formula	system	method	remark	average O-Si bond length to the surface [angstrom]	mean Bader (QTAIM) charge of a molecule's largest adsorbed fragment [e]	change in cell dipole moment relative to the uninhibited surface, positive with the positive end outward [e Å]
amorphous Si3N4 with 4.3 NH2 and 4.3 NH per nm²	inhibitor layer of acetic acid (bound by AcOH + NH2* → C2H3O2* + NH3), 1.16 nm² cell, 0.9 molecules per nm²	r2SCAN+rVV10	one patch of a glass that a learned potential made; the slab has a lower form	1.71	-0.88	-0.05
methylated amorphous SiO2 with 2.8 × 10¹⁴ Si-CH3/cm² and 1.4 × 10¹⁴ OH/cm² (SiOCH model)	full inhibitor layer of phenylphosphonic acid (bound by PhPO3H2 + OH* → PC6H6O3* + H2O), supercell area 1.45 nm², surface density 0.7 molecules per nm²	r2SCAN+rVV10	another form might fill its gaps; one patch of a glass that a learned potential made; the slab may have a lower form; this layer may not form	1.65	-0.83	0.39
Si(100)-(2×1):H with one H per dimer atom	inhibitor layer of acetic acid (bound by AcOH + H* → C2H3O2* + H2), supercell area 1.18 nm², surface density 0.8 molecules per nm²	r2SCAN+rVV10	this layer may not form	1.71	-0.87	0.30